Computed values

With r2SCAN, we obtain for AuTlI4 (C2/m) (at 2 GPa) a longest distance from I to its first shell of neighbours of 2.649 Å and a change in volume of -12.09 %.

With r²SCAN+D3(BJ), we obtain for C4H6I2N2Zn (Cmcm, No. 63) (at 8 gigapascals) a longest distance from I to its first shell of neighbours of 2.463 Å and a change in volume of -27.80 %.

Calculations on C2I4O2Pt2 (C2/c, No. 15) (at 1 gigapascals) with r²SCAN+D3(BJ) yield a longest distance from I to its first shell of neighbours of 2.650 Å and a change in volume of -8.088 %.

Calculations on Br2CdI4InRb (C2, No. 5) (biaxial ε∥ = +1.5%, (001) plane) with HSE06 yield a longest distance from I to its first shell of neighbours of 3.024 Å and a strain normal to the (001) plane of -1.855 %.

Calculations on BrI2 (C2, No. 5) (+1% uniaxial deformation along [100]) with r²SCAN+D3(BJ) yield a longest distance from I to its first shell of neighbours of 2.883 Å.

Calculations on Br2ClCs2Hg2I3 (Pm, No. 6) (-1.6% uniaxial deformation along [001]) with r2SCAN yield a longest distance from I to its first shell of neighbours of 2.782 Å and a mean transverse strain of 0.315 %.

Calculations on C5H3I2N (Fmm2, No. 42) with HSE06+D3 yield a longest distance from I to its first shell of neighbours of 2.098 Å.

Calculations on ClGeH2I (Pna2_1, No. 33) with HSE06+D3 yield a longest distance from I to its first shell of neighbours of 2.520 Å.

Calculations on C30H15IN9 (P1, No. 1) (at 3 gigapascals) with rVV10 yield a longest distance from I to its first shell of neighbours of 2.095 Å and a change in volume of -13.76 %.

Calculations on C3H4I2O2 (P21/c) (at 0.5 GPa) with HSE06+D3 yield a longest distance from I to its first shell of neighbours of 2.139 Å and a change in volume of -5.684 %.